DFT results

## Sn4SSeTe2 (space group Pm)
r²SCAN results
remark: doubtful: it includes the strain energy of another functional's geometry
enthalpy of formation: -0.3 eV/atom

## Ca2AuO2I (space group R-3m, No. 166)
PBEsol results
enthalpy of formation: -2.0 eV/atom

## ZnTiN2 (space group I-42d, No. 122)
SCAN+rVV10 results
remark: doubtful: it includes the strain energy of another functional's geometry
enthalpy of formation: -1.1 eV/atom

## IrNiGe (space group P4/nmm, No. 129)
SevenNet-0 (machine-learned potential) results
remark: doubtful: it relaxed to a cell whose proportions differ from the given one's by over 8%
enthalpy of formation: -0.2 eV/atom

## Cd4Cu4As3P (space group I4mm, No. 107)
PBEsol results
enthalpy of formation: 0.0 eV/atom

## Zn3Se2Te (space group I-4m2, No. 119)
PET-OMat-S+D3(BJ) (machine-learned potential) results
enthalpy of formation: -0.6 eV/atom

## Mn2AsPSe8 (space group P-1, No. 2)
r²SCAN results
remark: doubtful: it includes the strain energy of another functional's geometry
enthalpy of formation: -0.3 eV/atom

## SrAu2AgAl2 (space group P-3m1, No. 164)
AM05 results
remark: doubtful: it includes the strain energy of another functional's geometry
enthalpy of formation: -0.5 eV/atom

## RuPdSi2 (space group Pmc21, No. 26)
TM results
enthalpy of formation: -0.7 eV/atom

## Mg3PtZn2 (space group P4/mmm, No. 123)
r²SCAN results
enthalpy of formation: -0.4 eV/atom

## RbLiMgSe2 (space group I-4m2)
PBEsol results
enthalpy of formation: -1.3 eV/atom

## Ge2Bi2TeSe5 (space group Cm)
r²SCAN+rVV10 results
remark: doubtful: it includes the strain energy of another functional's geometry
enthalpy of formation: -0.3 eV/atom

## MnPt5 (space group Cmmm, No. 65)
SOGGA results
enthalpy of formation: -0.2 eV/atom

## Zr2As2O (space group C2/m, No. 12)
MACE-MPA-0 (machine-learned potential) results
enthalpy of formation: -1.6 eV/atom

## ReRh2 (space group Immm, No. 71)
RPA@r²SCAN results
enthalpy of formation: -0.1 eV/atom

## HfIrGe2 (space group P4/nmm, No. 129)
PBEsol results
enthalpy of formation: -0.6 eV/atom

## Hf2ZrSnSe2S6 (space group Cm, No. 8)
r²SCAN+rVV10 results
enthalpy of formation: -1.4 eV/atom

## Sr2CuZn (space group Amm2, No. 38)
vdW-DF2 results
enthalpy of formation: -0.4 eV/atom

## Ga2Al2N3As (space group Pmm2)
PBEsol results
enthalpy of formation: -0.7 eV/atom

## Pt2AuCu5 (space group I4/mmm, No. 139)
vdW-DF-cx results
remark: doubtful: it includes the strain energy of another functional's geometry
enthalpy of formation: -0.1 eV/atom

## HfTiCN (space group P-6m2)
HSE06 results
remark: doubtful: it includes the strain energy of another functional's geometry
enthalpy of formation: -1.2 eV/atom

## Cu6MgAl (space group Fm-3m, No. 225)
r²SCAN+D3(BJ)-ATM+SOC results
enthalpy of formation: -0.1 eV/atom

## Si3Ge3N8 (space group R-3m, No. 166)
PBEsol results
enthalpy of formation: -0.6 eV/atom

## In3Al2N3As2 (space group R3m, No. 160)
r²SCAN+D3(BJ) results
enthalpy of formation: -0.2 eV/atom

## InBi2O4Br (space group P4/mmm, No. 123)
LDA results
enthalpy of formation: -1.6 eV/atom

## AgHg2GaS4 (space group I-42m, No. 121)
PET-OMat-S (machine-learned potential) results
enthalpy of formation: -0.3 eV/atom

## TaNb3B3C (space group Cm, No. 8)
PET-OMat-S (machine-learned potential) results
enthalpy of formation: -0.5 eV/atom

## Cu3ScS4 (space group Cmmm)
PBEsol results
enthalpy of formation: -0.7 eV/atom

## Mg2AuGaS4 (space group I-42m, No. 121)
PET-MAD-S 1.6 (machine-learned potential) results
enthalpy of formation: -1.1 eV/atom

## TaRu4Al3 (space group Pmmm, No. 47)
LDA results
enthalpy of formation: -0.6 eV/atom

## GeIn4STe6 (space group P-3m1, No. 164)
r²SCAN+rVV10 results
enthalpy of formation: -0.3 eV/atom

## SnPb4SeTe4 (space group C2/m, No. 12)
optB88-vdW results
remark: doubtful: it includes the strain energy of another functional's geometry
enthalpy of formation: -0.4 eV/atom